DFT (r2SCAN) run on T′-praseodymium cuprate (No. 139) finished: spacing between the uppermost valence band and the next one of like spin = 0.25 eV